First-principles data

We ran PBEsol+DMFT on HfZrTi2Ni2Ru2 (P-4m2) and found that its calculated VBM–CBM gap is 0.0 eV.
We ran evGW0@PBEsol on tetragonal SrCaSe4 (P4/nbm) (fixed SrCaTe4 cell) and found that its calculated VBM–CBM gap is 2.1 eV.
When orthorhombic AgCuNiSn (Pmmm) (fixed AgCuPdSn cell) is calculated with r2SCAN+rVV10, the density of states within about 0.2 eV of the Fermi energy is 0.469 states/eV per atom, the mean Fermi velocity ⟨v_F⟩ is 6.851 10⁵ m/s and the maximum local spin moment is 0.000 Bohr magnetons.
When trigonal B2NAs (P3m1) (fixed B2NP cell) is calculated with r2SCAN, the density of states within about 0.4 eV of the Fermi energy is 0.285 states/eV per atom.
We ran SG4 on cubic KVN2 (Fd-3m) and found that its volume per atom is 17 Å³ per atom.
We ran PBEsol on triclinic W2CoRh (P1) (ordered P1 structure with 67% unlike-atom pairs) and found that its density of states within about 0.4 eV of the Fermi energy is 0.816 states/eV per atom.
We ran r2SCAN+D3(BJ) on triclinic C17H15NS4 (P1) (remark: doubtful: the cell isn't fully relaxed) and found that its static relative permittivity is 5.
We ran PET-OMat-S (machine-learned potential) on rhombohedral HgTi2C (R-3m) and found that its bulk modulus K is 124 GPa.
We ran HISS on NpCl3 (P63/m) and found that its magnetic moment per atom is 1.0 μB per atom.
When hexagonal CrSi2 (+2% [11-20] uniaxial strain, lateral dimensions fixed) is calculated with r2SCAN, the strain-induced change in total energy is 6.206 meV/atom and the stress along the uniaxial loading direction (positive for tension) is 8.352 GPa.
When ε-Ag3Sn (Pmmn) (+3% shear strain between [010] and [001]) is calculated with OFR2, the density of states within about 0.2 eV of the Fermi energy is 0.283 states/eV per atom.
When hexagonal NaScTe2 (P63/mmc) is calculated with PBEsol, the volume per atom is 28 Å³ per atom.
When zinc-blende BeS (F-43m) (+2% biaxial strain in the (001) plane) is calculated with r2SCAN, the electron band mass is 0.38 mₑ.
When USn3 (P4/mmm) (+4.5% biaxial strain in the (110) plane, other dimensions held) is calculated with PBEsol, the density of states within about 0.4 eV of the Fermi energy is 1.768 states/eV per atom, the maximum local spin moment is 2.125 Bohr magnetons, the strain-induced change in total energy is 51.37 meV/atom and the mean in-plane stress (negative in compression) is 6.758 GPa.
When MgCdPb2O4 (Pmm2) is calculated with TASK, the calculated VBM–CBM gap is 2.5 eV.
When hexagonal Rb2MnF6 (P63mc) (spin-polarized, FM) is calculated with r2SCANh, the maximum local spin moment is 2.839 Bohr magnetons.
When CdSnP2 chalcopyrite (+2% (100) biaxial strain, out-of-plane dimension fixed) is calculated with vdW-DF2, the calculated VBM–CBM gap is 0.2 eV. In experiments on unstrained CdSnP2 (I-42d), the band gap is 1.14 eV.
We ran r2SCAN on orthorhombic Mn14FeGa (Amm2) (remark: doubtful) and found that its density of states within about 0.4 eV of the Fermi energy is 0.699 states/eV per atom, its spin polarization near E_F is -42.32 % and its maximum local spin moment is 4.050 Bohr magnetons.
We ran PBEsol on MoPt3 (Pm-3m) (+1.5% biaxial strain in the (001) plane, other dimensions held) and found that its average nearest-neighbor distance ⟨d_NN⟩ is 2.794 Å, its shortest center-to-vertex distance in the Pt coordination polyhedron is 2.794 Å and its longest Pt–neighbour distance in the first coordination sphere is 2.815 Å.
We ran LDA on trigonal V2MoO6 (P-31m) ((0001) biaxial strain, ε = +3.6%) and found that its magnetic moment per atom is 0.4 μB per atom.
We ran rVV10 on monoclinic Te4As3PSe2 (Cm) (fixed Te4As3PS2 cell) and found that its calculated VBM–CBM gap is 0.2 eV.
We ran r2SCAN+rVV10 on triclinic C10H18Br2N4S2Sn (P-1) (+2.4% [010] uniaxial strain, lateral dimensions fixed) (remark: doubtful: the cells may differ in a second way, such as a distortion that only some of them made, so their differences needn't come from the stated change) and found that its electron band mass is 2.52 mₑ.
We ran HISS on rhombohedral Nb3W2Mo2 (R-3m) and found that its calculated VBM–CBM gap is 0.0 eV.
When orthorhombic CsNa2CdF5 (Immm) is calculated with PBEsol, the volume per atom is 17 Å³ per atom.